Simulation summary

crystal; case; theory; remark; A_iso(¹³C) [MHz]; ¹³C anisotropic hyperfine parameter b (A∥ = a + 2b) [MHz]; integrated spin magnetization in the atom's Voronoi volume [electrons]
4H-silicon carbide; complex of a silicon vacancy defect and a hydrogen interstitial defect, 4H polytype, charge 0, spin 3/2, on the hexagonal site of Si, about C3v symmetry, nucleus: C with 4 Si at 1.88 to 1.89 Å, 2.91 Å from the atom with the most spin, mean of 6 alike; DD-PBE0 on HSE06 geometries; "a state with opposed spins is lower; not HSE06's ground state"; 5.92; 1.73; 0.046